DFT results

Within ωB97M-V/SMD//B3LYP-D4 with 12 explicit outer waters, aqueous [Si(C2H3NO2)(OH)3]⁻ (trigonal bipyramidal, singlet, ligand bound by 1 O on N and 1 carbonyl O; ligand, in any protonation state: acetohydroxamate) is found to have a total intrinsic atomic orbital charge on the outer waters of -0.35 e.